Relaxed structures from a DFT study of interstitial H at the coincidence interface of NiAl(110) with N-terminated wurtzite AlN(000-1)

They can include metastable forms and reference structures, such as a clean host or a free molecule. Learned potentials proposed many of the starting structures, and made any amorphous part.

A slab (Al98HN44Ni54, net moment 6.8 μB), relaxed in r2SCAN with the first 38 atoms held:
197
Lattice="0 8.0993 0 -11.4542 0 0 0 0 35.66" pbc="T T F"
N -9.78 0.406 13.835
N -4.585 1.871 13.835
N -7.696 2.583 13.781
N -10.831 3.317 13.76
N -2.509 4.079 13.802
N -5.62 4.825 13.829
N -8.712 5.543 13.826
N -0.382 6.274 13.809
N -3.549 7.023 13.772
N -6.683 7.758 13.758
N -1.451 1.138 13.863
Al -2.155 5.847 14.304
Al -3.206 0.655 14.429
Al -6.334 1.389 14.372
Al -9.443 2.183 14.405
Al -10.458 5.036 14.375
Al -5.301 6.611 14.374
Al -1.115 2.923 14.454
Al -4.247 3.633 14.496
Al -7.349 4.309 14.469
Al -8.4 7.311 14.474
Al -0.059 8.02 14.504
Ni -9.267 3.592 16.743
Ni -6.362 7.704 16.664
Ni -3.523 7.71 16.779
Al -7.821 1.606 16.923
Al -4.938 1.633 16.898
Al -2.098 1.623 16.938
Ni -6.432 3.643 16.889
Ni -0.684 3.629 16.87
Ni -3.584 3.658 16.941
Ni -9.199 7.661 16.92
Al -10.706 1.596 16.952
Al -10.674 5.668 17.004
Al -7.819 5.661 16.959
Al -4.978 5.652 16.973
Al -2.094 5.662 17.019
Ni -0.631 7.693 16.954
N -6.326 1.444 6.546
N -4.243 3.665 6.541
N -10.492 5.133 6.515
N -0.078 8.073 6.5
N -3.202 0.723 6.624
N -9.449 2.194 6.629
N -1.124 2.918 6.631
N -7.367 4.394 6.619
N -2.156 5.873 6.64
N -5.283 6.605 6.552
N -8.406 7.347 6.626
Al -9.85 0.407 6.948
Al -1.402 1.105 6.947
Al -4.621 1.936 6.921
Al -5.57 4.859 6.919
Al -0.35 6.331 6.904
Al -6.606 7.796 6.928
Al -7.655 2.588 6.962
Al -10.818 3.434 6.965
Al -2.547 4.087 6.974
Al -8.801 5.559 6.952
Al -3.589 7.039 6.977
N -9.772 0.4 8.892
N -1.465 1.147 8.892
N -4.56 1.859 8.895
N -7.714 2.622 8.901
N -10.828 3.327 8.91
N -2.482 4.087 8.912
N -5.63 4.804 8.892
N -8.729 5.556 8.896
N -0.418 6.29 8.902
N -3.518 7.028 8.92
N -6.675 7.759 8.903
Al -3.197 0.696 9.441
Al -6.317 1.422 9.38
Al -9.447 2.153 9.433
Al -1.122 2.892 9.439
Al -4.247 3.627 9.395
Al -7.361 4.376 9.434
Al -10.489 5.109 9.389
Al -2.142 5.844 9.442
Al -5.292 6.57 9.38
Al -8.406 7.314 9.431
Al -0.08 8.052 9.394
N -6.322 1.446 11.326
N -9.449 2.172 11.346
N -4.25 3.654 11.337
N -10.48 5.123 11.338
N -5.29 6.594 11.326
N -8.425 7.332 11.349
N -0.082 8.081 11.344
N -3.198 0.718 11.366
N -1.13 2.911 11.353
N -7.366 4.388 11.355
N -2.156 5.861 11.37
Al -6.671 7.782 11.837
Al -9.792 0.419 11.903
Al -1.453 1.158 11.92
Al -4.584 1.901 11.886
Al -7.701 2.623 11.862
Al -10.831 3.359 11.855
Al -2.51 4.093 11.883
Al -5.62 4.838 11.889
Al -8.735 5.573 11.894
Al -0.396 6.315 11.871
Al -3.549 7.051 11.851
Ni -9.239 1.585 18.945
Ni -6.388 1.629 18.948
Al -10.67 3.628 18.891
Al -7.839 3.628 18.89
Al -4.98 3.641 18.933
Al -2.099 3.641 18.925
Al -10.669 7.684 18.941
Al -7.79 7.686 18.893
Al -4.976 7.698 18.854
Al -2.121 7.695 18.91
Ni -3.55 1.632 18.978
Ni -0.672 1.608 18.973
Ni -6.403 5.65 19.003
Ni -9.224 5.66 18.998
Ni -3.56 5.672 18.974
Ni -0.652 5.665 18.978
Ni -9.248 3.632 20.922
Ni -0.659 3.637 20.93
Ni -6.387 7.69 20.927
Ni -3.545 7.692 20.931
Al -10.68 1.613 20.96
Al -7.821 1.61 20.961
Al -4.969 1.615 20.967
Al -2.102 1.615 20.97
Ni -6.403 3.64 20.971
Ni -3.536 3.644 20.973
Al -10.681 5.661 20.988
Al -7.826 5.664 21.001
Al -4.964 5.668 20.988
Al -2.097 5.667 20.981
Ni -9.24 7.687 20.978
Ni -0.669 7.69 20.961
Ni -9.256 1.606 22.973
Ni -6.392 1.621 22.973
Ni -3.538 1.618 22.98
Ni -0.657 1.61 22.973
Al -10.681 3.641 22.974
Al -7.838 3.637 22.982
Al -4.969 3.639 22.997
Al -2.078 3.644 22.984
Ni -6.394 5.649 23.007
Ni -9.264 5.678 23.032
Ni -3.531 5.656 22.999
Ni -0.653 5.675 23.016
Al -10.684 7.691 22.995
Al -7.811 7.69 23.001
Al -4.973 7.688 22.985
Al -2.106 7.686 22.989
Al -7.817 1.607 24.991
Al -4.987 1.622 25.01
Al -2.107 1.609 24.959
Al -10.681 1.652 25.008
Ni -9.223 3.638 24.995
Ni -6.434 3.646 25.034
Ni -3.523 3.645 25.002
Ni -0.651 3.64 25.015
Al -7.821 5.674 25.02
Al -4.978 5.669 25.021
Al -2.094 5.677 25.008
Ni -9.265 7.688 25.04
Ni -3.572 7.691 25.023
Ni -0.626 7.691 25.028
Al -10.68 5.623 25.071
Ni -6.396 7.693 25.058
Ni -9.277 1.577 26.939
Ni -0.703 1.62 26.928
Ni -3.521 1.609 26.962
Ni -6.427 1.662 27.027
Ni -10.611 3.658 27.041
Al -4.938 3.656 26.977
Al -2.071 3.658 26.997
Ni -9.201 5.696 27.022
Ni -6.45 5.664 27.044
Ni -3.546 5.704 27.004
Ni -0.661 5.677 27.049
Al -2.096 7.695 26.976
Al -7.946 3.558 27.145
Al -10.64 7.693 27.109
Al -7.831 7.733 27.109
Al -5.037 7.71 27.129
Al -10.774 1.78 28.839
Ni -6.203 3.726 28.888
Ni -3.489 3.674 28.914
Ni -0.737 3.695 28.949
Ni -3.464 7.717 28.907
Ni -0.74 7.735 28.892
Al -4.918 1.652 29.026
Al -10.66 5.606 28.998
Al -2.128 1.641 29.116
Al -7.903 5.425 29.062
Al -4.911 5.71 29.102
Al -2.098 5.705 29.162
H -11.124 3.171 29.981
